Compound; Space group; Method; Bulk modulus [GPa]
Sc₂Rh₅AlB₂; P4/mbm; r2SCAN meta-GGA; 210
VAuAl; P4/nmm; r2SCAN meta-GGA; 120